DFT results

1. MgTi(101) surface in P4/nmm, 16.4 Å film: SCAN+rVV10 work function 3.69 eV
2. PdNiTe in Pnma, (010) surface, 9.4 Å film: PBEsol density of states within about 0.2 eV of the Fermi level 0.574 states/eV per atom
3. CaGe₆Ni₄(001) surface in I4̄2m, 13.1 Å film: BLYP (remark: doubtful: it includes the strain energy of another functional's geometry) surface energy 0.04 J/m²
4. TiAuAl in F-43m, (110) surface, 10.7 Å film: EV93 work function 3.63 eV
5. wurtzite-derived Mg2SbN3 in Cmc21, (110) surface, 10.2 Å film: r2SCAN calculated band gap 1.49 eV
6. La₄Se₃Sn(100) surface in I4/mmm, 12.3 Å film: r2SCAN mean distance to the nearest neighbour 3.036 Å, distance between the film's outermost nuclei 9.856 Å, shortest distance between two atoms 2.939 Å
7. Ta2Si in Pnma: PBEsol density of states within about 0.4 eV of the Fermi level 0.361 states/eV per atom
8. P₃SbY₄ in Cmmm: HSE06 density of states within about 0.4 eV of the Fermi level 0.075 states/eV per atom
9. Pb5Se2Te3 in I4/mmm: N12 calculated band gap 0.52 eV
10. Al₂LaY in Fm3̄m, substitutional lead on the aluminum site, 1 in 16: LDA (remark: doubtful: it includes the strain energy of another functional's geometry) substitution energy -0.20 eV
11. MnNb₂Pd₉ in P4/mmm, neutral niobium antisite on the palladium site (site 4 of 4), 24-atom cell: PBEsol density of states within about 0.4 eV of the Fermi level 0.590 states/eV per atom, spin polarisation near the Fermi level 9.73 %, net spin moment of the cell 8.552 μB, largest spin moment on one atom 3.927 μB
12. Co₃Ni₂Ru₅ in Amm2: PBEsol density of states within about 0.4 eV of the Fermi level 1.369 states/eV per atom, spin polarisation near the Fermi level -8.58 %, largest spin moment on one atom 1.050 μB, energy of mixing from NiRu4 and NiCo4 in the I4/mmm structure 51.35 meV/atom
13. Y2MnIr4Si3 in P-4m2: r2SCAN (remark: not the ground state) density of states within about 0.4 eV of the Fermi level 0.493 states/eV per atom, spin polarisation near the Fermi level -6.18 %, largest spin moment on one atom 3.641 μB
14. AlGeSc in P4/nmm: PET-MAD-S 1.6 (machine-learned potential) formation energy -0.56 eV per atom
15. TaW3N4 in P-6m2: LDA density of states within about 0.2 eV of the Fermi level 0.420 states/eV per atom
16. Hf3TaMn2Au18 in I4mm: r2SCAN density 16.87 g/cm³, mean distance to the nearest neighbour 2.907 Å, lattice constant a 5.909 Å, lattice constant c 24.65 Å, mean distance from Hf to its 12 nearest neighbours 2.946 Å, mean distance from Ta to its 12 nearest neighbours 2.929 Å